Simulation summary

Compound, Symmetry, Case, Theory, Remark, Result
PdIn2, Fm-3m, -, PET-OMat-S (machine-learned potential), -, shear modulus (Hill average) 19.75 GPa; Young's modulus (Hill average) 54.23 GPa; elastic constant C11 92.88 GPa; elastic constant C12 60.13 GPa; elastic constant C44 22.39 GPa; Poisson's ratio (Hill average) 0.373
tetragonal Ga5Ni2Pt2Ru, P4mm, external pressure of 6 GPa, r²SCAN, -, density of states within about 0.2 eV of the Fermi level 0.361 states/eV per atom
HfZr3Pt4Pd8, I4/mmm, -, PET-OMat-S (machine-learned potential), without LO-TO splitting, highest zone-center phonon frequency 196 cm⁻¹
MgSnCl6, P312, -, PBE0, -, computed band gap 3.9 eV
CrCo2Te4, C2/m, on the lattice of CrRh2Te4, r²SCAN, -, net magnetic moment 0.6 μB per atom
cubic CoRh3, Pm-3m, -, LDA, -, density of states within about 0.2 eV of the Fermi level 1.585 states/eV per atom; mean Fermi velocity 3.864 10⁵ m/s; largest spin moment on one atom 0.000 μB
natrochalcite-type RbH3Cu2S2O10, -, -, LDA+U, not the ground state, net magnetic moment 0.1 μB per atom
trigonal InSbS3, P3m1, -, r2SCAN+SOC, doubtful: it includes the strain energy of another functional's geometry, formation energy -0.5 eV per atom
rhombohedral Ni2AgIO6, R3, -2% (0001) biaxial strain, GGA-PBEsol, not the ground state, computed band gap 0.0 eV
monoclinic Sn2FeMn3F12, C2, -, r2SCAN+rVV10, -, largest spin moment on one atom 4.389 μB
monoclinic WNb12O33, -, +1% (100) biaxial strain, r²SCAN, -, volume 14 Å³ per atom
orthorhombic AlCuAgNi, Pmmm, -, EAM (force field), doubtful: it relaxed to a cell whose proportions differ from the given one's by over 8%, volume 15 Å³ per atom